First-principles data

r2SCAN run on indium monoantimonide (InSb) (space group F-43m), (110) cleavage, both surfaces In–Sb terminated, initial interplanar distance 2.32 Å at the cleavage plane finished: density of broken bonds = 6.6 per nm², longitudinal elastic stiffness along the plane's normal = 77 GPa
optB88-vdW//rev-vdW-DF2 run on reaction SiI* → I* + Si* on Ru/Si-terminated CsCl-type RuSi(110) (remark: the same calculation in rev-vdW-DF2 missed its lab check) finished: activation barrier from the adsorbed reactant = 0.32 eV
r2SCAN+rVV10 run on 3R-stacked bilayer WS2 (AbA BcB), at 2 GPa vertical pressure, sites listed from the bottom up, capitals for anions (remark: not checked against measurements) finished: interlayer spacing between the facing atomic planes = 2.930 Å, electrostatic potential step (vacuum above minus below) = -81.9 mV, interlayer shear mode of rigid layers = 21.9 cm-1, interlayer breathing mode of rigid layers = 39.0 cm-1, splitting of the top two valence bands at K = 93 meV, mean electrostatic potential at the upper layer's atoms minus the lower's = -80.7 mV
HSE06 + Boltzmann transport with a constant mean free path run on NiPdP (space group P-62m), r2SCAN lattice parameters and atomic positions (remark: not checked against measurements) finished: transverse orbital magnetoresistance Δρ/ρ (averaged over three axes, with field times mean free path at 100 T nm) = 1.3 %, transverse orbital magnetoresistance Δρ/ρ (averaged over three axes, with field times mean free path at 1000 T nm) = 35 %, longitudinal orbital magnetoresistance Δρ/ρ (averaged over three axes, with field times mean free path at 100 T nm) = 0.69 %, longitudinal orbital magnetoresistance Δρ/ρ (averaged over three axes, with field times mean free path at 1000 T nm) = 18 %